First-principles data

With DFT (r2SCAN), we obtain for Ni(Ti) in anatase O2Ti (μ_tot(q = 0) = 0 μB, μ_tot(q = -1) = 1 μB) (remark: the same atoms are lower as another defect) a total mass-weighted distortion ΔQ (0/-1) of 1.22 amu^½ Å and a ΔR_max between charge states 0 and -1 of 0.09 Å.

With DFT (r2SCAN), we obtain for the Nb(Hf)–Si(Hf) pair in baddeleyite-type HfO2 (spin-polarized, total moment 2 μB at charge state -1 and 1 μB at charge state -2, not the lowest-energy structure but a metastable one at charge state -1) (remark: may be a broken-symmetry spin state) a total mass-weighted distortion ΔQ (-1/-2) of 1.44 amu^½ Å and a ΔR_max between charge states -1 and -2 of 0.13 Å.

With DD-r2SCAN, we obtain for the As(Si)–B(C) pair in 4H-CSi (P6_3mc) (on the quasi-cubic site of C and the quasi-cubic site of Si, net spin 1 μB at charge +1 and 0 μB at charge 0) a total mass-weighted distortion ΔQ (+1/0) of 0.78 amu^½ Å and a ΔR_max between charge states +1 and 0 of 0.06 Å.

Calculations on F on O's site next to interstitial H in α-Al2O3 (R-3c) (net spin 1 μB at charge +1 and 0 μB at charge 0) with DD-r2SCAN (remark: one charge is never the lowest (negative U)) yield a total mass-weighted distortion ΔQ (+1/0) of 4.13 amu^½ Å and a ΔR_max between charge states +1 and 0 of 1.19 Å.

With DD-r2SCAN, we obtain for Sn(La) in hexagonal La2O3 (P-3m1) (spin-polarized, total moment 0 μB at charge state -1 and 1 μB at charge state -2, not the lowest-energy structure but a metastable one at charge state -1) (remark: one charge is never the lowest (negative U)) a total mass-weighted distortion ΔQ (-1/-2) of 9.69 amu^½ Å and a ΔR_max between charge states -1 and -2 of 0.63 Å.

Calculations on the Ca(Ga)–V(Ga) pair in GaN (spin-polarized, total moment 1 μB at charge state -1 and 2 μB at charge state -2, not the lowest-energy structure but a metastable one at charge state -1) with hybrid DFT (HSE06) (remark: may be a broken-symmetry spin state; one charge is never the lowest (negative U); the pair isn't bound at some charges) yield a total mass-weighted distortion ΔQ (-1/-2) of 2.29 amu^½ Å and a ΔR_max between charge states -1 and -2 of 0.25 Å.

Calculations on N(O) in bixbyite O3Sc2 (μ_tot(q = +2) = 1 μB, μ_tot(q = +1) = 0 μB) with hybrid DFT (HSE06) yield a total mass-weighted distortion ΔQ (+2/+1) of 1.72 amu^½ Å and a ΔR_max between charge states +2 and +1 of 0.12 Å.

With hybrid DFT (HSE06), we obtain for O vacancy close to the Ge(001)/Al2O3 interface (in a-Al2O3 at a distance of 6.0 Å from interface 1, where the upper Ge(001) surface meets Al2O3, at a position bonded to 3 Al) (remark: one site in one model; one charge is only metastable; includes a wider rearrangement of the stack; this method missed its lab check; includes rebonding) a mass-weighted distortion ΔQ (+1/0) of 4.4 amu^½ Å.

With hybrid DFT (HSE06), we obtain for Rh(Hf) in ordered Hf0.5Zr0.5O2 (Pc) (spin-polarized, total moment 0 μB at charge state -3 and 1 μB at charge state -4, not the lowest-energy structure but a metastable one at charge state -3) (remark: it has rearranged away from the named sites; one charge is never the lowest (negative U)) a total mass-weighted distortion ΔQ (-3/-4) of 4.27 amu^½ Å and a ΔR_max between charge states -3 and -4 of 0.53 Å.

With DFT (r2SCAN), we obtain for As on C's site next to interstitial H in C (Fd-3m) (net spin 0 μB at charge +2 and 1 μB at charge +1) (remark: the pair isn't bound at some charges) a total mass-weighted distortion ΔQ (+2/+1) of 1.18 amu^½ Å and a ΔR_max between charge states +2 and +1 of 0.51 Å.

Calculations on the C(Si)–V(N) pair in β-N4Si3 (P6_3/m) (N site with Si coordination number 3 and average bond distance 1.73 Å, supercell moment 0 μB for charge +1, 1 μB for charge 0) with HISS yield a total mass-weighted distortion ΔQ (+1/0) of 1.08 amu^½ Å and a ΔR_max between charge states +1 and 0 of 0.21 Å.

With hybrid DFT (HSE06), we obtain for the F(O)–V(Ga) pair in beta-Ga2O3 (C2/m) (CN(Ga site) = 4 O at 1.84 Å on average, CN(O site) = 3 Ga at 1.91 Å on average, total moment 1 μ_B in the -1 charge state and 0 μ_B in the -2 charge state, using the metastable structure of the -2 charge state) a total mass-weighted distortion ΔQ (-1/-2) of 2.47 amu^½ Å and a ΔR_max between charge states -1 and -2 of 0.18 Å.

With hybrid DFT (HSE06), we obtain for Al(Y) in cubic O3Y2 (Ia-3) (Y site with O coordination number 6 and average bond distance 2.28 Å, supercell moment 1 μB for charge +1, 0 μB for charge 0) a total mass-weighted distortion ΔQ (+1/0) of 2.53 amu^½ Å and a ΔR_max between charge states +1 and 0 of 0.15 Å.

With hybrid DFT (HSE06), we obtain for Bi on Si's site next to interstitial F in diamond cubic Si (Fd-3m) (net spin 0 μB at charge +2 and 1 μB at charge +1) (remark: one charge is never the lowest (negative U); the pair isn't bound at some charges) a total mass-weighted distortion ΔQ (+2/+1) of 1.85 amu^½ Å and a ΔR_max between charge states +2 and +1 of 0.22 Å.

With DFT (r2SCAN), we obtain for the Sn(Ga)–V(Zn) pair in GaInO4Zn (P2/m) (cation-ordered structure, total magnetic moment 1 μB for q = +2 and 0 μB for q = +1) (remark: one charge is never the lowest (negative U)) a total mass-weighted distortion ΔQ (+2/+1) of 3.40 amu^½ Å and a ΔR_max between charge states +2 and +1 of 0.30 Å.

Calculations on Cl(As) in AsGa (μ_tot(q = +1) = 1 μB, μ_tot(q = 0) = 0 μB) with hybrid DFT (HSE06) (remark: one charge is never the lowest (negative U)) yield a total mass-weighted distortion ΔQ (+1/0) of 13.50 amu^½ Å and a ΔR_max between charge states +1 and 0 of 0.92 Å.